DFT results

According to r2SCAN+D3(BJ), MgIn2SeS3 (P1) (remark: doubtful: it includes the strain energy of another functional's geometry) has a mixing energy relative to MgIn2Se4 and MgIn2S4 in the I-4 structure of 1.692 meV per atom.